Crystal  Space group  Method  Remark  Enthalpy of formation [eV per atom]
CSi₅  #10  LDA  -  0.25
Ca₄Ta₂O₉  #176  LDA  doubtful: it includes the strain energy of another functional's geometry  -3.43
CrTiCoSi  F-43m  RPA@PBEsol  doubtful: it includes the strain energy of another functional's geometry  -0.34
Tl2At3  I41/amd  LDA  -  -0.55
CuBi2CrO6  C2/m  SOGGA  doubtful  -1.28
La₂AlSn  #38  MS0  -  -0.69
SrK2S2  P-3m1  vdW-DF3-opt2  -  -1.57
TaNiCuZn  #216  PBEsol  -  -0.13
InNbO₄  #216  HSE06  -  -2.24
ordered Na₀.₅Li₀.₅AlSe₂  #82  LDA  -  -1.03
CsAgAlF₆  #5  PBEsol+D3  doubtful: it includes the strain energy of another functional's geometry  -2.55
TaNTe  R-3m  rev-vdW-DF2  -  -0.82
Sc2NiAg  P4/mmm  RPA@r2SCAN  -  -0.36
Zr6ZnAg  Pm-3  r2SCAN+SOC  -  -0.08
MgSiF₆  #225  RPA@r2SCAN  -  -3.56
CSi₂  #141  PBEsol  -  0.17